First-principles data

* YRu4P12 [Im-3], Cl substituting for P, 1 in 24: r²SCAN substitution energy 0.46 eV